How well do first-principles methods describe LaIrGe (I41md)?

Band gap
- calculated, vdW-DF-cx: 0.00 eV
- calculated, GGA-PBE: 0.00 eV
- calculated, revTPSS: 0.00 eV
- calculated, SCAN+rVV10: 0.00 eV
- calculated, r²SCAN: 0.00 eV
- calculated, AM05: 0.00 eV
- calculated, r2SCAN+rVV10: 0.00 eV
- calculated, GGA-PBEsol: 0.00 eV
- calculated, HSE06: 0.00 eV
- calculated, r2SCAN+SOC: 0.00 eV
- experiment: 0 eV (tI12 (LaPtSi), a metal, no gap)

Superconducting temperature
- calculated, r²SCAN: 0 K
- calculated, PBEsol + SOC, by McMillan's formula: 0.56 K
- calculated, PBEsol + SOC: 0.48 K
- calculated, anisotropic Eliashberg theory in r2SCAN: 0.1 K
- calculated, isotropic Eliashberg theory in r2SCAN: 0 K
- calculated, anisotropic Eliashberg theory in PBEsol: 2.7 K
- calculated, PBEsol + SOC, by Allen and Dynes formula: 0.57 K
- calculated, isotropic Eliashberg theory in PBEsol: 2 K
- experiment: 1.64 K (tI12 (LaPtSi))